DFT results

- Ga4IrNiSr2 (Amm2): DFT (r2SCAN) colour CIELAB (L*) 78, colour CIELAB (a*) 2, colour CIELAB (b*) 17, colour CIELAB (C*) 17
- Sr6Os2ON6 (R-3): DFT (r2SCAN) electrons outside the atoms per formula unit 0.21